First-principles data

Q: What does r2SCAN meta-GGA give for the NiSn3 (0001) surface (space group P63/m) (4.0 Å thick layer)?
A: The mean distance to the closest neighbouring atom is 2.574 Å, the film thickness (nucleus to nucleus) is 1.981 Å and the shortest interatomic distance is 2.574 Å.

Q: What does r2SCAN meta-GGA give for the Ag2Cu7 (110) surface (space group Immm) (8.4 Å thick layer)?
A: The mean distance to the closest neighbouring atom is 2.499 Å, the film thickness (nucleus to nucleus) is 6.566 Å and the shortest interatomic distance is 2.444 Å.

Q: What does HSE06+D3 give for a sheet of GeSbTe3 (space group R-3) (1-layer)?
A: The mean distance to the closest neighbouring atom is 2.648 Å, the distance between the outermost atomic planes is 3.941 Å and the a-axis lattice constant is 7.222 Å.

Task: estimate the r2SCAN meta-GGA result for the (110) surface of PdAg2GaF6 (space group P-1) (6.5 Å film).
Answer: mean distance to the closest neighbouring atom 2.001 Å, film thickness (nucleus to nucleus) 5.692 Å and shortest interatomic distance 1.826 Å

Task: estimate the r2SCAN meta-GGA result for the Ti4Pd (101) surface (space group I4/mmm) (9.1 Å thick layer).
Answer: mean distance to the closest neighbouring atom 2.686 Å, film thickness (nucleus to nucleus) 8.120 Å and shortest interatomic distance 2.634 Å

Task: estimate the r2SCAN+D3(BJ) result for a sheet of rhombohedral tungsten(IV) sulfide (1-layer).
Answer: mean distance to the closest neighbouring atom 2.407 Å, distance between the outermost atomic planes 3.124 Å and a-axis lattice constant 3.172 Å

Task: estimate the HSE06 hybrid DFT result for the (11-20) surface of Pb4SSe2Te (space group R3m) (6.5 Å film).
Answer: mean distance to the closest neighbouring atom 2.759 Å, film thickness (nucleus to nucleus) 4.703 Å and shortest interatomic distance 2.503 Å

Task: estimate the HSE06 hybrid DFT result for the silver antimony disulfide (010) surface (space group Pnma) (9.6 Å thick layer).
Answer: mean distance to the closest neighbouring atom 2.428 Å, film thickness (nucleus to nucleus) 8.283 Å and shortest interatomic distance 2.359 Å

Task: estimate the r2SCAN meta-GGA result for the PtNi2Ga (100) surface (space group I-4m2) (7.5 Å thick layer).
Answer: mean distance to the closest neighbouring atom 2.508 Å, film thickness (nucleus to nucleus) 5.741 Å and shortest interatomic distance 2.461 Å

Task: estimate the HSE06 hybrid DFT result for the Ga4AlP3Sb2 (010) surface (space group Cm) (6.1 Å thick layer).
Answer: mean distance to the closest neighbouring atom 2.405 Å, film thickness (nucleus to nucleus) 4.845 Å and shortest interatomic distance 2.313 Å

Q: What does DFT (PBEsol) give for the TiV2Mn (010) surface (space group Immm) (12.4 Å thick layer)?
A: The mean distance to the closest neighbouring atom is 2.438 Å, the film thickness (nucleus to nucleus) is 10.22 Å and the shortest interatomic distance is 2.353 Å.

Task: estimate the r2SCAN meta-GGA result for the Ba3O (110) surface (space group Cmme) (6.0 Å thick layer).
Answer: mean distance to the closest neighbouring atom 2.841 Å, film thickness (nucleus to nucleus) 4.962 Å and shortest interatomic distance 2.254 Å